Relaxed structures from a DFT study of the reaction SiH2CH3* → SiH2* + CH3* (decomposition of an adsorbed fragment; the group's CH3 moves to a surface Ge atom that is two bonds from its site, and its Si atom bonds to a surface Ge atom that is two bonds from its site) at the two atoms of one dimer (Ge-SiH2CH3 and Ge-H) on otherwise clean Ge(001)-2×1

They can include metastable forms and reference structures, such as a clean host or a free molecule. Learned potentials proposed many of the starting structures, and made any amorphous part.

A slab (CGe112H38Si), relaxed in r2SCAN+rVV10 with the first 64 atoms held:
152
Lattice="16.001 0 0 0 16.001 0 0 0 25" pbc="T T F"
H 2 0.829 6
H 6 0.829 6
H 10.001 0.829 6
H 14.001 0.829 6
H 2 3.171 6
H 6 3.171 6
H 10.001 3.171 6
H 14.001 3.171 6
H 2 4.829 6
H 6 4.829 6
H 10.001 4.829 6
H 14.001 4.829 6
H 2 7.171 6
H 6 7.171 6
H 10.001 7.171 6
H 14.001 7.171 6
H 2 8.83 6
H 6 8.83 6
H 10.001 8.83 6
H 14.001 8.83 6
H 2 11.172 6
H 6 11.172 6
H 10.001 11.172 6
H 14.001 11.172 6
H 2 12.83 6
H 6 12.83 6
H 10.001 12.83 6
H 14.001 12.83 6
H 2 15.172 6
H 6 15.172 6
H 10.001 15.172 6
H 14.001 15.172 6
Ge 2 2 7
Ge 6 2 7
Ge 10.001 2 7
Ge 14.001 2 7
Ge 2 6 7
Ge 6 6 7
Ge 10.001 6 7
Ge 14.001 6 7
Ge 2 10.001 7
Ge 6 10.001 7
Ge 10.001 10.001 7
Ge 14.001 10.001 7
Ge 2 14.001 7
Ge 6 14.001 7
Ge 10.001 14.001 7
Ge 14.001 14.001 7
Ge 0 2 8.414
Ge 4 2 8.414
Ge 8.001 2 8.414
Ge 12.001 2 8.414
Ge 0 6 8.414
Ge 4 6 8.414
Ge 8.001 6 8.414
Ge 12.001 6 8.414
Ge 0 10.001 8.414
Ge 4 10.001 8.414
Ge 8.001 10.001 8.414
Ge 12.001 10.001 8.414
Ge 0 14.001 8.414
Ge 4 14.001 8.414
Ge 8.001 14.001 8.414
Ge 12.001 14.001 8.414
Ge 4.028 0.006 9.835
Ge 7.953 -0.001 9.845
Ge 11.993 0.007 9.843
Ge 15.94 0.005 9.82
Ge 4.057 3.991 9.813
Ge 7.991 3.992 9.822
Ge 12.076 3.984 9.811
Ge 15.987 4 9.829
Ge 4.016 8.006 9.814
Ge 7.963 8.01 9.827
Ge 12.052 8.019 9.799
Ge 15.957 8 9.816
Ge 4.054 11.998 9.828
Ge 7.956 11.999 9.818
Ge 12.021 11.992 9.837
Ge 15.974 12 9.826
Ge 1.97 0.006 11.141
Ge 10.049 3.944 11.116
Ge 2.036 4.003 11.145
Ge 1.979 7.994 11.145
Ge 10.033 8.016 11.115
Ge 2.018 12.003 11.146
Ge 9.968 0.038 11.222
Ge 9.972 11.973 11.166
Ge 13.968 0.032 11.319
Ge 6.016 3.973 11.305
Ge 14.03 4.005 11.332
Ge 5.973 8.008 11.303
Ge 13.995 7.982 11.311
Ge 6.017 12 11.347
Ge 14 11.994 11.323
Ge 5.986 0.022 11.359
Ge 10.141 5.98 12.369
Ge 1.987 2.002 12.535
Ge 2.023 6 12.545
Ge 1.985 9.999 12.527
Ge 1.991 14.007 12.53
Ge 9.909 13.972 12.538
Ge 9.905 9.98 12.574
Ge 9.921 2.04 12.653
Ge 5.994 5.991 12.705
Ge 14.031 14.016 12.746
Ge 13.969 2.015 12.812
Ge 13.994 6.002 12.794
Ge 5.976 9.979 12.802
Ge 14.014 9.984 12.766
Ge 5.987 14.012 12.8
Ge 6.024 2.025 12.85
Ge 8.198 5.976 13.739
Ge 0.072 1.877 14.129
Ge 3.902 2.138 14.127
Ge 3.956 5.863 14.134
Ge 11.882 5.873 14.077
Ge 0.09 6.124 14.115
Ge 0.082 9.854 14.133
Ge 11.904 9.912 14.074
Ge 3.888 10.123 14.123
Ge 3.896 13.881 14.127
Ge 0.083 14.139 14.131
Ge 11.938 14.086 14.073
Ge 11.896 2.244 14.187
Ge 8.029 9.897 14.206
Ge 8.06 14.121 14.15
Ge 8.067 2.057 14.307
Ge 3.001 0.012 14.919
Ge 10.894 0.151 14.928
Ge 0.988 4.002 14.919
Ge 3.022 7.981 14.913
Ge 0.963 11.997 14.905
Ge 11.064 12.01 14.939
Ge 11.196 7.89 15.295
Ge 8.824 4.247 15.369
Ge 8.699 7.752 15.355
Ge 8.578 12.021 15.35
Ge 0.608 0.009 15.746
Ge 3.382 4.001 15.747
Ge 0.628 7.979 15.742
Ge 3.351 12.001 15.729
Ge 8.548 0.021 15.753
Ge 11.372 4.118 15.794
H 6.423 6.019 16.732
H 11.764 7.96 16.725
Si 7.911 5.975 16.861
C 8.216 12.027 17.282
H 7.137 12.092 17.427
H 8.587 11.108 17.734
H 8.692 12.889 17.746
H 8.243 6.047 18.314

A slab (CGe112H38Si), relaxed in r2SCAN+rVV10 with the first 64 atoms held:
152
Lattice="16.001 0 0 0 16.001 0 0 0 25" pbc="T T F"
H 2 0.829 6
H 6 0.829 6
H 10.001 0.829 6
H 14.001 0.829 6
H 2 3.171 6
H 6 3.171 6
H 10.001 3.171 6
H 14.001 3.171 6
H 2 4.829 6
H 6 4.829 6
H 10.001 4.829 6
H 14.001 4.829 6
H 2 7.171 6
H 6 7.171 6
H 10.001 7.171 6
H 14.001 7.171 6
H 2 8.83 6
H 6 8.83 6
H 10.001 8.83 6
H 14.001 8.83 6
H 2 11.172 6
H 6 11.172 6
H 10.001 11.172 6
H 14.001 11.172 6
H 2 12.83 6
H 6 12.83 6
H 10.001 12.83 6
H 14.001 12.83 6
H 2 15.172 6
H 6 15.172 6
H 10.001 15.172 6
H 14.001 15.172 6
Ge 2 2 7
Ge 6 2 7
Ge 10.001 2 7
Ge 14.001 2 7
Ge 2 6 7
Ge 6 6 7
Ge 10.001 6 7
Ge 14.001 6 7
Ge 2 10.001 7
Ge 6 10.001 7
Ge 10.001 10.001 7
Ge 14.001 10.001 7
Ge 2 14.001 7
Ge 6 14.001 7
Ge 10.001 14.001 7
Ge 14.001 14.001 7
Ge 0 2 8.414
Ge 4 2 8.414
Ge 8.001 2 8.414
Ge 12.001 2 8.414
Ge 0 6 8.414
Ge 4 6 8.414
Ge 8.001 6 8.414
Ge 12.001 6 8.414
Ge 0 10.001 8.414
Ge 4 10.001 8.414
Ge 8.001 10.001 8.414
Ge 12.001 10.001 8.414
Ge 0 14.001 8.414
Ge 4 14.001 8.414
Ge 8.001 14.001 8.414
Ge 12.001 14.001 8.414
Ge 15.933 0 9.825
Ge 4.062 4.003 9.832
Ge 7.983 4 9.83
Ge 12.035 4.007 9.844
Ge 15.971 4.002 9.832
Ge 4.01 7.993 9.816
Ge 7.954 7.997 9.814
Ge 12.04 7.983 9.803
Ge 15.947 7.997 9.82
Ge 4.056 12.01 9.813
Ge 7.985 12.007 9.813
Ge 12.076 12.016 9.802
Ge 15.994 12.003 9.823
Ge 4.023 15.997 9.837
Ge 7.942 15.999 9.834
Ge 11.994 15.995 9.839
Ge 1.965 0.001 11.144
Ge 2.023 4 11.145
Ge 1.973 7.999 11.147
Ge 10.004 7.956 11.102
Ge 2.036 12.002 11.147
Ge 10.046 12.04 11.097
Ge 9.999 4.021 11.193
Ge 9.954 15.973 11.193
Ge 13.961 0.004 11.33
Ge 6.036 4.003 11.347
Ge 14.008 4.01 11.347
Ge 5.974 7.987 11.299
Ge 13.986 7.985 11.321
Ge 6.017 12.027 11.305
Ge 14.033 12.004 11.315
Ge 5.985 15.989 11.358
Ge 10.124 10 12.344
Ge 1.992 2 12.535
Ge 1.988 5.998 12.536
Ge 2.028 10 12.537
Ge 1.989 14.003 12.536
Ge 9.986 1.996 12.554
Ge 9.977 6.027 12.594
Ge 9.928 13.963 12.588
Ge 5.986 10.003 12.701
Ge 5.996 2 12.81
Ge 13.989 2.001 12.801
Ge 5.994 6.019 12.809
Ge 13.964 6.006 12.822
Ge 14.039 9.998 12.755
Ge 6.021 13.985 12.84
Ge 13.996 13.998 12.783
Ge 8.192 10.02 13.737
Ge 11.919 10.002 13.998
Ge 0.08 1.873 14.132
Ge 3.901 2.13 14.134
Ge 11.901 2.142 14.15
Ge 3.9 5.874 14.129
Ge 0.072 6.136 14.132
Ge 0.105 9.873 14.119
Ge 3.951 10.134 14.131
Ge 3.905 13.873 14.127
Ge 11.892 13.946 14.106
Ge 0.077 14.13 14.136
Ge 8.083 1.866 14.157
Ge 11.853 5.933 14.158
Ge 8.051 6.125 14.23
Ge 8.09 14.014 14.257
Ge 0.976 4.007 14.918
Ge 3.026 8.011 14.914
Ge 0.993 12.002 14.915
Ge 3.003 15.999 14.921
Ge 10.957 0.033 14.951
Ge 9.022 3.987 14.982
Ge 11.273 8.039 15.295
Ge 8.72 11.798 15.339
Ge 11.22 11.924 15.341
Ge 8.783 8.273 15.354
Ge 0.612 0.001 15.747
Ge 3.367 4.004 15.746
Ge 0.633 8.008 15.739
Ge 3.386 12.004 15.741
Ge 11.407 4.027 15.752
Ge 8.592 15.983 15.78
H 11.795 8.131 16.743
H 6.541 9.998 16.896
Si 8.033 10.025 16.898
H 13.06 11.961 17.103
C 11.973 11.898 17.158
H 11.692 10.971 17.657
H 11.589 12.745 17.726
H 8.494 10.025 18.318
